DFT results

- ordered CdS₀.₅Se₀.₅ [Cm], ordered Cm structure with 56% unlike-atom pairs: PET-OMAD-S (machine-learned potential) energy relative to the Cm order with 44% unlike pairs -1.536 meV/atom